* amorphous SiO2 with 4.1 OH per nm², reaction O-H* + TiBr4 → O-TiBr3* + HBr, 1.45 nm² cell, gas at 10 Pa: transition-state theory on HSE06-D3(BJ)//r²SCAN+rVV10 (remark: r2SCAN+rVV10 missed its lab check on sticking probabilities; a higher saddle may lie on the way; a lower path may exist; one patch of a glass that a learned potential made; the adsorbed and transition states count from slightly different forms of the surface; the slab has a lower form) Arrhenius activation energy of the reaction from the adsorbed state (250 °C) 0.44 eV, log10 of the rate constant of the reaction from the adsorbed state in s⁻¹ (250 °C) 8.2